When the (010) surface plane of Cu1 Si4 Ti4 (C2/m, no. 12) (7.2 Å film) is calculated with MACE-MPA-0 (machine-learned potential), the surface energy is 2.14 J/m2.

We ran HSE06 on the (100) surface plane of Cd5 S2 Te3 (Imm2, no. 44) (6.6 Å film) and found that its surface energy is 0.28 J/m2.